Computed values

Task: estimate the r²SCAN result for an isolated [110] nanowire with a diameter of 1.51 nm, made of Ag (silver) in Fm-3m (30 atoms per repeat) (remark: this method missed its lab check on elements' work functions).
Answer: work function 4.29 eV

Task: estimate the r²SCAN result for polar orthorhombic (Pca21) HfO2 with Sm on 12.5% of the cation sites and compensating vacancies on 3.12% of the O sites (stress-free, one quasi-random Hf28Sm4O62 cell, single domain, axis 1 the long one and 3 along the polarization as counted from fluorite) (remark: not checked against measurements).
Answer: elastic constant C44 79 GPa, elastic constant C55 59 GPa and elastic constant C66 101 GPa

Q: What does ωB97M-V/C-PCM//B3LYP-D4 give for the formation of SiH3(CH3) and SiF2(OH)(CH2SiH3) from SiF2(CH2SiH3)2 and H2O in aqueous solution (undissociated molecules at 1 mol/L in pure water, no explicit solvent) (remark: checked against only a few measurements)?
A: The Gibbs energy of reaction at 25 °C is -100.7 kJ/mol.

Q: What does r2SCAN+rVV10 give for the reaction Si3H8(g) + H* → SiH3* + Si2H6(g) (exchange with a surface group; the molecule's Si atom gives one of its own H atoms to the leaving group, and takes the surface's) at a surface Si atom on H-covered Si0.5Ge0.5(001)-(2×1) under −2.0% epitaxial strain, commensurate with Si (2.36 nm² cell) (remark: one random arrangement of the alloy)?
A: The lower bound on the transition state's imaginary frequency is 39 cm-1.

Task: estimate the rev-vdW-DF2 result for the elementary step Ru(C2H5)Cl3* + * → RuCl3* + C2H5* on Al-terminated RuAl(100).
Answer: Ru-C distance in the transition state (breaking bond) 3.51 Å, magnitude of the transition state's imaginary frequency (rigid slab) 29 cm-1, net Bader charge on the adsorbate in the transition state -3.53 e and zero-point correction to the forward barrier -0.06 eV

Q: What does a collision-limit estimate on PBE0-D3(BJ) give for the gas-phase reaction NbCl4(OiPr) → NbCl4 + OiPr (remark: not checked against measurements)?
A: The log10 of an upper bound on the high-pressure rate constant in s⁻¹ (200 °C) is -15.2, the log10 of an upper bound on the high-pressure rate constant in s⁻¹ (300 °C) is -9.1 and the log10 of an upper bound on the high-pressure rate constant in s⁻¹ (400 °C) is -4.8.

Q: What does rev-vdW-DF2 give for dissociation of adsorbed CH3N into CH3* and N* on Si-terminated t-WSi2(112) (tetragonal) (remark: this method missed its lab check)?
A: The activation barrier from the adsorbed reactant is 1.97 eV.

Q: What does PBEsol on r2SCAN+rVV10 geometries give for Sr4Ti3O10:Ca (Ruddlesden-Popper structure, 4 Ca in place of Sr per 2 f.u.) (lowest arrangement found, stress-free, space group Aea2, the ideal Ruddlesden-Popper cell's axes a ≤ b) (remark: not checked against measurements; the Ruddlesden-Popper cell can't hold tilts that may lower it)?
A: The mean Born effective charge of Ti along a is 6.92 e, the mean Born effective charge of Ti along b is 6.92 e, the mean Born effective charge of Ti along c is 6.19 e, the mean Born effective charge of O along a is -3.05 e, the mean Born effective charge of O along b is -3.05 e and the mean Born effective charge of O along c is -2.91 e.

Q: What does r²SCAN give for interstitial H in non-crystalline Ga-Zn oxide of metal ratio Ga:Zn = 1:2 (charge -1, with H bonded to Zn at 1.60 Å, Zn at 1.76 Å, and 2.60 Å from the nearest O) (remark: a learned potential made the glass; this method's wavenumbers just missed their lab check)?
A: The highest harmonic wavenumber of H is 1613 cm-1 and the Bader charge of H is -0.39 e.

Task: estimate the r²SCAN result for NiSi (nickel monosilicide) in Pnma (MnP-type structure, axes b < a < c, in tension along [011], other stresses relaxed) (remark: the structure may change to another form before the highest stress).
Answer: transverse strain (along [100], at 15% tensile strain) -4.9 %, transverse strain (along [100], at 17.5% tensile strain) -6.1 %, transverse strain (along [100], at 18.8% tensile strain) -6.6 % and transverse strain (along [100], at 19.4% tensile strain) -6.9 %

Task: estimate the PBEsol ΔSCF on r2SCAN geometries result for the B-H pair (B_Al–H_i) in 2H-aluminum nitride (charge -1, atom: N with 1 B at 1.63 Å and 3 Al at 1.90 to 1.92 Å, 1.6 Å from the defect) (remark: such values missed their lab check).
Answer: core-level N 1s binding-energy shift (relative to the perfect crystal) -0.25 eV

Task: estimate the PBEsol + Landauer transport result for Si substituting for Al at the Σ11 (113)[1-10] symmetric tilt grain boundary in L12 Al3Sc (0.9 solute atoms per nm²) (remark: the same calculation in r2SCAN missed its lab check on pure metals' clean boundaries; may not be converged).
Answer: specific resistance added to the clean boundary's -0.020 fΩ m², specific resistance 1.70 fΩ m², mean electron reflection probability 49.4 % and Landauer conductance per area 0.2908 ×10¹⁵ S/m²

Task: estimate the B2GP-PLYP-D3(BJ)//ωB97X-D3(BJ) result for the gas-phase ion-pair formation e⁻ + OsS2 → OsS⁺ + S⁻ + e⁻ (remark: not checked against measurements; a ground state's spin is unsure).
Answer: thermochemical threshold energy at 0 K 11.52 eV

Task: estimate the r2SCAN with a full core hole result for an O atom (neighbours Ga at 1.86 Å (which has 4 O), Zn at 2.07 Å (4 O), Zn at 2.09 Å (4 O), In at 2.19 Å (5 O); 2.15 Å from the defect) at an O vacancy (charge 0; the missing O was bonded to 1 In, 1 Ga and 1 Zn; nearest metals In at 1.9 Å, Zn at 2.0 Å, Ga at 2.0 Å, Zn at 3.2 Å and Zn at 3.3 Å) in amorphous oxide with a metal composition of In:Ga:Zn = 1:1:4 (remark: such values missed their lab check; a learned potential made the glass; it may ionize in a larger cell).
Answer: shift of the onset of the O K-edge absorption (relative to the same atom without the defect) -0.18 eV and shift of the centroid of the O K-edge absorption (relative to the same atom without the defect) 0.02 eV

Q: What does ωB97M-V//ωB97X-D3(BJ) give for the gas-phase dissociation Ru(allyl)Cl(CO)2 → RuCl(CO)2 + allyl (remark: not checked against measurements)?
A: The bond dissociation energy at 0 K is 2.27 eV.

Task: estimate the r²SCAN result for the Al-B pair (Al_Si–B_Si) in diamond cubic silicon (in its lowest form at each charge).
Answer: transition level above valence band (0/-1) 0.01 eV, pressure coefficient of the transition level's height above the valence band (0/-1) -4 meV/GPa and pressure coefficient of the transition level's depth below the conduction band (0/-1) -14 meV/GPa

Task: estimate the optB88-vdW//rev-vdW-DF2 result for the reaction AlH3(N(CH3)3)* → AlH2(N(CH3)3)* + H* on Al/Ni-terminated NiAl(110) precovered with 12.8 Al per nm² (0.94 nm² cell) (remark: the same calculation in rev-vdW-DF2 missed its lab check on clean surfaces' barriers).
Answer: activation barrier from the adsorbed reactant 0.11 eV, energy of the transition state relative to the gas-phase reactant -0.99 eV and energy of the transition state less that on the clean surface, both relative to the gas 0.73 eV

Q: What does ωB97M-V//PBE0-D3(BJ) give for the gas-phase reaction SiCl3OH → SiCl2OH + Cl (remark: not checked against measurements)?
A: The reaction enthalpy at 298 K is 474.7 kJ/mol.

Q: What does r2SCAN with HSE06 band edges give for a Cu interstitial defect in cubic boron arsenide in F-43m (remark: a lower state may be missing)?
A: The highest stable charge is 1 e and the lowest stable charge is 0.00 e.

Task: estimate the harmonic transition-state theory on rev-vdW-DF2 result for the dissociation of SiBrI3* into SiI3* and Br* on the Si-terminated TiSi(210) surface (lattice parameters b < c < a) (remark: this method missed its lab check on barriers; it probably has a faster way to split; no saddle was found on the path).
Answer: log10 of the reaction probability per collision from the gas (300 °C) 0.0

Q: What does GGA-PBEsol give for a single Ru adatom at a B step of stepped Ru(0001) (triangular microfacet, every third step-edge site being Al) (remark: functionals disagree on its spin; the added element's arrangement is assumed)?
A: The distance to the nearest Ru atom (at the step's foot) is 2.47 Å, the Bader charge (at the step's foot) is -0.06 e and the magnitude of its Hirshfeld spin moment (at the step's foot) is 0.00 μB.

Task: estimate the GGA-PBEsol result for Al+Nb co-substituted HfO2 with the tetragonal P42/nmc structure (cation-site fractions: 6.25% Al, 6.25% Nb) (stress-free, one quasi-random Hf28Al2Nb2O64 cell) (remark: not checked against measurements; the tetragonal cell is distorted, and is tetragonal only on average; the cell is held, and may deform if free).
Answer: mean optical permittivity 5.07

Q: What does LC-ωPBE-D3(BJ)/SMD//B3LYP-D4 give for the aqueous cleavage of the Si-C bond of Si(CH3)2(OH)-CH3 (a cluster model of a low-k organosilicate) by acid hydrolysis with H3O⁺ (3 further explicit waters, etchant at 1 mol/L, dissociative path) (remark: this method missed its lab check; no saddle was found, so a constrained structure stands in for it; probably too high, as the hydronium must stay beside the bond)?
A: The Gibbs energy of the third transition state relative to the separated reactants (Si-O forms and H transfer, 25 °C) is 135.8 kJ/mol.

Task: estimate the optB88-vdW result for Ti(OEt)4 adsorbed on bare C54-TiSi2(001) (coverage 0.64 per nm², intact) (remark: not checked against measurements; the thin slab distorts; counts from the monomer, though the vapour can be largely dimers; the surface is metastable, as it has a lower form).
Answer: adsorption energy (negative if bound) -3.92 eV